When rhombohedral K₆Be₄O(CO₃)₆ (R3̄) is calculated with DFT (r2SCAN), the bulk modulus is 31 GPa.
We ran DFT (r2SCAN) on tetragonal MgPt₇Ge₂ (I4/mmm) and found that its bulk modulus is 201 GPa.
We ran DFT (r2SCAN) on orthorhombic Ti₅Ag (Cmmm) and found that its bulk modulus is 114 GPa.
When YMgPt (Pnma) is calculated with DFT (r2SCAN), the bulk modulus is 91 GPa.
When triclinic SrMo₆Se₄S₄ (P1) is calculated with DFT (r2SCAN), the bulk modulus is 62 GPa.
When Cu5Si (Amm2) is calculated with DFT (r2SCAN), the bulk modulus is 162 GPa.
We ran DFT (r2SCAN) on trigonal Hf₃TiSn₂C₂ (P3m1) and found that its bulk modulus is 145 GPa.
Experimentally, GeS2 (amorphous) has a bulk modulus of 13.5 GPa. When low-temperature germanium disulfide (Fdd2) is calculated with r2SCAN+rVV10, the bulk modulus is 23 GPa.
When cubic SrPd₃Hf₄O₁₂ (Im3̄) is calculated with DFT (r2SCAN), the bulk modulus is 217 GPa.
When tetragonal Sc₄CoNi₃ (P4/mmm) is calculated with DFT (r2SCAN), the bulk modulus is 112 GPa.
We ran r2SCAN+rVV10 on triclinic C₁₁H₂₀N₂O₄ (P1̄) and found that its bulk modulus is 15 GPa.
When tetragonal SrCu₈Zn₄ (I4/mmm) is calculated with DFT (r2SCAN), the bulk modulus is 93 GPa.
When AgIn6Sn (P-1) is calculated with DFT (r2SCAN), the bulk modulus is 41 GPa.
When Li2BeSiTe4 (I-4) is calculated with r2SCAN+rVV10, the bulk modulus is 35 GPa.
We ran DFT (r2SCAN) on Ti3PtN (I4/mcm) and found that its bulk modulus is 212 GPa.
When tetragonal HfZrPdAg (P4mm) is calculated with DFT (r2SCAN), the bulk modulus is 130 GPa.
We ran DFT (r2SCAN) on cubic Ti₆Pd₇Al₁₆ (Fm3̄m) and found that its bulk modulus is 136 GPa.
When triclinic ordered TiTa₀.₅Nb₁.₅ (P1̄) is calculated with DFT (r2SCAN), the bulk modulus is 155 GPa.
When CaAg2In (Fm-3m) is calculated with DFT (r2SCAN), the bulk modulus is 62 GPa.
When Mg2Al2Po5 (P-3m1) is calculated with r2SCAN+rVV10, the bulk modulus is 30 GPa.
When monoclinic La₂PdGe (P2₁/m) is calculated with DFT (r2SCAN), the bulk modulus is 64 GPa.
When monoclinic K₂CeAlSi₄O₁₂ (C2/c) is calculated with r2SCAN+U, the bulk modulus is 48 GPa.
We ran DFT (r2SCAN) on hexagonal MnRu₅ (P6̄2m) and found that its bulk modulus is 273 GPa.
When hexagonal Zr₅Sn₃S (P6₃/mcm) is calculated with DFT (r2SCAN), the bulk modulus is 121 GPa.
When cubic perovskite thallium manganese chloride (Pm3̄m) is calculated with r2SCAN+U+rVV10, the bulk modulus is 42 GPa.
We ran r2SCAN+rVV10 on In3AsP2 (Cc) and found that its bulk modulus is 67 GPa.
When orthorhombic SrCu₂Ga₅ (Immm) is calculated with DFT (r2SCAN), the bulk modulus is 73 GPa.
We ran r2SCAN+rVV10 on monoclinic C₁₄H₁₀BrNO₂ (Cc) and found that its bulk modulus is 12 GPa.
We ran r2SCAN+rVV10 on NOF (P212121) and found that its bulk modulus is 11 GPa.
When Ni2CoTi3(PO4)6 (P1) is calculated with r2SCAN+U, the bulk modulus is 141 GPa.
When cubic BaPd₃S₄ (Pm3̄n) is calculated with DFT (r2SCAN), the bulk modulus is 92 GPa.
We ran DFT (r2SCAN) on rhombohedral Hf₂WAl₃ (R3̄m) and found that its bulk modulus is 154 GPa.